Simulation summary

compound & system & theory & result \\
\hline
CHOH on Rh(111) in the presence of preadsorbed acac (1.9 ligands/nm²) & 1.57 nm² cell, acac: acetylacetonate & rev-vdW-DF2 & net adsorbate charge (Bader partitioning of the electron density) -0.14 e; work function shift upon adsorption -0.08 eV; highest unscaled harmonic adsorbate frequency ω_max 2897 1/cm \\
OCHCC(O)O* on Ir(100) & - & rev-vdW-DF2 & net adsorbate charge (Bader partitioning of the electron density) -1.14 e; work function shift on adsorption at 1 adsorbate per 1.19 nm² 0.19 eV; highest unscaled harmonic adsorbate frequency ω_max 3045 1/cm \\